Computed values

We ran r2SCAN+rVV10 with HSE06 band edges on cubic BaSnO3(100) covered by cubic GaAs(100), lattice match 2 and found that its valence offset (film less substrate) is 1.74 eV and its conduction offset (film less substrate) is 0.457 eV.
When P21 HfZrO4(001) [ferroelectric hafnia (100)] on Fm-3m TbN(100) is calculated with r2SCAN+rVV10 with HSE06 band edges (remark: 4f levels left out), the valence offset (film less substrate) is -2.62 eV and the conduction offset (film less substrate) is 2.37 eV.
When hexagonal MoTe2(0001) covered by rhombohedral B6As(01-12), lattice match 2 is calculated with r2SCAN+rVV10 with HSE06 band edges, the valence offset (film less substrate) is -1.47 eV and the conduction offset (film less substrate) is 0.713 eV.
We ran r2SCAN+rVV10 with HSE06 band edges on trigonal La2O2S(0001) covered by hexagonal WS2(0001) and found that its valence offset (film less substrate) is 0.518 eV and its conduction offset (film less substrate) is -2.06 eV.
When PbFCl-type LaSF(001) covered by trigonal Te(10-10) is calculated with r2SCAN+rVV10 with HSE06 band edges, the valence offset (film less substrate) is 2.23 eV and the conduction offset (film less substrate) is 0.289 eV.
When trigonal La2O3(0001) covered by cubic SrTe(100) is calculated with r2SCAN+rVV10 with HSE06 band edges, the valence offset (film less substrate) is 1.94 eV and the conduction offset (film less substrate) is -1.13 eV.
When rhombohedral CaCO3(21-34) covered by orthorhombic InOF(100), lattice match 3 is calculated with r2SCAN+rVV10 with HSE06 band edges, the valence offset (film less substrate) is -1.02 eV and the conduction offset (film less substrate) is -5.01 eV.
When Pnma Cs2S(100) on I-43d Sc4C3(100) is calculated with r2SCAN+rVV10 with HSE06 band edges, the valence offset (film less substrate) is -1.65 eV and the conduction offset (film less substrate) is 0.599 eV.
When C2/c PrNbO4(010) on P-4m2 Ga2AsP(100) [zincblende (110)] is calculated with r2SCAN+rVV10 with HSE06 band edges (remark: 4f levels left out), the valence offset (film less substrate) is -3.70 eV and the conduction offset (film less substrate) is -0.226 eV.
When F-43m GaAs(110) on Pm-3m KTaO3(110) is calculated with r2SCAN+rVV10 with HSE06 band edges, the valence offset (film less substrate) is 3.69 eV and the conduction offset (film less substrate) is 1.57 eV.
We ran r2SCAN+rVV10 with HSE06 band edges on orthorhombic AgCu2PS4(110) covered by tetragonal BaAu2O4(100) and found that its valence offset (film less substrate) is -0.931 eV and its conduction offset (film less substrate) is -0.419 eV.
When rhombohedral Sb2Te3(0001) covered by cubic CaTe(100) is calculated with r2SCAN+rVV10 with HSE06 band edges, the valence offset (film less substrate) is 0.157 eV and the conduction offset (film less substrate) is 1.97 eV.
We ran r2SCAN+rVV10 with HSE06 band edges on cubic Si(110) covered by rhombohedral CaPdF6(01-12) and found that its valence offset (film less substrate) is -3.12 eV and its conduction offset (film less substrate) is 0.196 eV.
We ran r2SCAN+rVV10 with HSE06 band edges on Fd-3m C(110) on I-43d Sc4C3(110) and found that its valence offset (film less substrate) is -1.46 eV and its conduction offset (film less substrate) is 2.87 eV.
We ran r2SCAN+rVV10 with HSE06 band edges on F-43m InSb(111)A on Pnma SnSe(100) and found that its valence offset (film less substrate) is 0.496 eV.
When Pm-3m RbAu(110) on I4/m Ga2Te5(121) is calculated with r2SCAN+rVV10 with HSE06 band edges, the valence offset (film less substrate) is 0.599 eV and the conduction offset (film less substrate) is -0.715 eV.
When orthorhombic GeSe(001) covered by orthorhombic Sb2S3(100) is calculated with r2SCAN+rVV10 with HSE06 band edges, the valence offset (film less substrate) is -0.725 eV and the conduction offset (film less substrate) is -0.272 eV.
We ran r2SCAN+rVV10 with HSE06 band edges on Cmce Ba2PdF6(100) on F-43m InP(100) and found that its valence offset (film less substrate) is -2.96 eV and its conduction offset (film less substrate) is -0.316 eV.
When cubic Si(110) covered by tetragonal CdGeAs2(100) is calculated with r2SCAN+rVV10 with HSE06 band edges, the valence offset (film less substrate) is 0.220 eV and the conduction offset (film less substrate) is -0.441 eV.
When cubic AlSb(110) covered by orthorhombic LaYO3(001) is calculated with r2SCAN+rVV10 with HSE06 band edges, the valence offset (film less substrate) is -2.90 eV and the conduction offset (film less substrate) is 1.90 eV.
We ran r2SCAN+rVV10 with HSE06 band edges on Pbam Ca2SnO4(010) on P42/mnm GeO2(110) and found that its valence offset (film less substrate) is 0.407 eV and its conduction offset (film less substrate) is 1.13 eV.
We ran r2SCAN+rVV10 with HSE06 band edges on cubic ZnS(110) covered by zinc-blende ZnTe(110) and found that its valence offset (film less substrate) is 1.36 eV and its conduction offset (film less substrate) is -0.0124 eV.
We ran r2SCAN+rVV10 with HSE06 band edges on tetragonal Si3Ge(112) [diamond structure (110)] covered by cubic La2O3(110) and found that its valence offset (film less substrate) is -3.42 eV and its conduction offset (film less substrate) is 0.666 eV.
We ran r2SCAN+rVV10 with HSE06 band edges on Fm-3m Ar(100) on Fm-3m SrO(100) and found that its valence offset (film less substrate) is -6.46 eV and its conduction offset (film less substrate) is -0.826 eV.
When tetragonal InGaAs2(100) [zincblende (110)] covered by tetragonal MgF2(110) is calculated with r2SCAN+rVV10 with HSE06 band edges, the valence offset (film less substrate) is -6.44 eV and the conduction offset (film less substrate) is 2.63 eV.
When cubic Ge(110) covered by cubic RbGeI3(110) is calculated with r2SCAN+rVV10 with HSE06 band edges, the valence offset (film less substrate) is 0.453 eV and the conduction offset (film less substrate) is 0.140 eV.
When tetragonal MgF2(101) covered by hexagonal BaNiO3(10-10) is calculated with r2SCAN+rVV10 with HSE06 band edges, the valence offset (film less substrate) is 3.72 eV and the conduction offset (film less substrate) is -2.71 eV.
When R-3m NiBr2(0001) on P63/mmc MoSe2(0001) is calculated with r2SCAN+rVV10 with HSE06 band edges, the valence offset (film less substrate) is -1.83 eV and the conduction offset (film less substrate) is 0.0474 eV.
We ran r2SCAN+rVV10 with HSE06 band edges on monoclinic TaON(100) covered by rhombohedral BaSiF6(10-10) and found that its valence offset (film less substrate) is -3.49 eV and its conduction offset (film less substrate) is 3.75 eV.
We ran r2SCAN+rVV10 with HSE06 band edges on F-43m BN(110) on F-43m BP(110) and found that its valence offset (film less substrate) is -2.19 eV and its conduction offset (film less substrate) is 1.65 eV.
When Fm-3m SrTe(100) on Fm-3m NaI(100) is calculated with r2SCAN+rVV10 with HSE06 band edges, the valence offset (film less substrate) is 1.79 eV and the conduction offset (film less substrate) is -0.483 eV.
We ran r2SCAN+rVV10 with HSE06 band edges on half-Heusler YNiSb(100) covered by β-ThCl4(001) and found that its valence offset (film less substrate) is -4.36 eV and its conduction offset (film less substrate) is 0.321 eV.